First-principles data

a shorted capacitor of polar (Pca21) HfO2 (111) between Cr(111) electrodes (6 cation planes thick, bcc Cr strained to fit the film, abrupt single-domain model, polarization counted from cubic fluorite, planes counted from the interface that the polarization points away from) was studied in r²SCAN+rVV10 (remark: not checked against measurements; the electrode is strained by up to 5.6%), where its out-of-plane polar cation-anion offset in cation plane 1 equals 0.17 Å, its out-of-plane polar cation-anion offset in cation plane 2 equals 0.20 Å, its out-of-plane polar cation-anion offset in cation plane 3 equals 0.19 Å, its out-of-plane polar cation-anion offset in cation plane 4 equals 0.19 Å, its out-of-plane polar cation-anion offset in cation plane 5 equals 0.20 Å and its out-of-plane polar cation-anion offset in cation plane 6 equals 0.25 Å. Within r²SCAN+rVV10, a shorted metal-ferroelectric-metal structure of Pca2_1 ZrO2(111) with Ru(0001) as top and bottom electrodes (6 cation planes thick, hcp Ru strained to fit the film, abrupt single-domain model, polarization counted from cubic fluorite, with 1/2 F added for each outermost cation at its top interface, polarized toward the top interface, planes counted from the interface that the polarization points away from) (remark: not checked against measurements; the film became distorted at an interface) is found to have an out-of-plane polar cation-anion offset in cation plane 1 of 0.18 Å, an out-of-plane polar cation-anion offset in cation plane 2 of 0.21 Å, an out-of-plane polar cation-anion offset in cation plane 3 of 0.20 Å, an out-of-plane polar cation-anion offset in cation plane 4 of 0.20 Å, an out-of-plane polar cation-anion offset in cation plane 5 of 0.22 Å and an out-of-plane polar cation-anion offset in cation plane 6 of 0.25 Å. a zero-bias junction of w-Al0.67Sc0.33N(0001) with Ti-terminated TiN(111) on both sides (8 cation planes thick, ordered alloy with zigzag chains of the rarer cation, rock-salt TiN strained to fit the film, abrupt single-domain model, polarized from bottom to top, with one added N atom in the layer of cation plane 2 from the bottom, one per 55 Å², neutral cell, planes counted from the interface that the polarization points away from) was studied in r²SCAN+rVV10 (remark: not checked against measurements; the electrode is strained by up to 5.6%), where its out-of-plane polar cation-anion offset in cation plane 1 equals 0.71 Å, its out-of-plane polar cation-anion offset in cation plane 2 equals 0.54 Å, its out-of-plane polar cation-anion offset in cation plane 3 equals 0.51 Å, its out-of-plane polar cation-anion offset in cation plane 4 equals 0.52 Å, its out-of-plane polar cation-anion offset in cation plane 5 equals 0.53 Å and its out-of-plane polar cation-anion offset in cation plane 6 equals 0.53 Å.